{"formula": "Bi2SeS2", "sg": "Pnma", "xc": "r2SCAN", "highest zone-center phonon frequency of the computed cell [cm-1]": 288.3}
{"formula": "hexagonal GeO2", "xc": "PBE", "highest zone-center phonon frequency of the computed cell [cm-1]": 886.2}
{"formula": "HfSnO4", "sg": "P-4m2", "xc": "PBE", "highest zone-center phonon frequency of the computed cell [cm-1]": 719.8}
{"formula": "SnGe2SiO8", "sg": "Pm", "xc": "rigid-ion Morse (force field)", "highest zone-center phonon frequency of the computed cell [cm-1]": 956.9}